DFT results

When AgCsF6TiTl (space group #216) is calculated with RPBE (remark: doubtful), the density of states within about 0.4 eV of the Fermi level is 0.445 states/eV per atom and the spin polarisation near the Fermi level is 81.76 %.
We ran MS2 on GeSiTiV (space group #25) and found that its density of states within about 0.4 eV of the Fermi level is 0.625 states/eV per atom.